Calculated properties

At the PBEsol level, a (001) slab of Na1 Tl1 (thickness ≈ 8 Å) shows a work function of 3.03 eV.

At the HSE06 level, a (110) slab of Pd1 Sb1 Sc1 (thickness t ≈ 9 Å (ordered-cell indices), Ta substitution at the outermost Sb sites) (remark: doubtful: this k-mesh is coarse for a metal) shows a work function of 3.90 eV.

According to r²SCAN, a (10-10)-oriented hexagonal Hg2 Na1 surface (#191) (9.0 Å thick layer) has a work function of 3.71 eV.

At the r2SCAN+SOC level, the (11-20) surface of PtCuAl4 (R-3m) (4.1 Å film) shows a work function of 4.52 eV.

According to PBEsol, a (0001) slab of Si2 Ta1 (approximately 9 Å thick, with As on the outermost Si sites) has a work function of 4.47 eV.

At the PBE level, a (101)-oriented tetragonal Fe1 Ge2 surface (#140) (3.7 Å thick layer) (remark: not the ground state) shows a work function of 4.29 eV.

At the r²SCAN level, nitrogen at the carbon position in a sheet of C1 I1 Y1 (dopant: N, 12.5%) (remark: doubtful) shows a work function of 4.41 eV.

According to PBE+D3(BJ), a 2D sheet of trigonal Ga1 S1 Se1 Tl1 (#156) (3-layer) (remark: doubtful) has a work function of 4.61 eV.

At the rSCAN level, a (111)-oriented B32 LiCd surface (3.8 Å thick layer) shows a work function of 3.68 eV.

At the PBEsol level, a (101)-oriented C16 Zr2Ni surface (10.0 Å thick layer) shows a work function of 3.63 eV.

According to PBEsol, a (11-20)-oriented trigonal Co2 Fe1 surface (#164) (4.9 Å thick layer) has a work function of 4.37 eV.

At the LDA level, a (101)-oriented tetragonal As2 Ba1 Cr2 surface (#139) (3.8 Å thick layer) (remark: not the ground state; doubtful) shows a work function of 3.88 eV.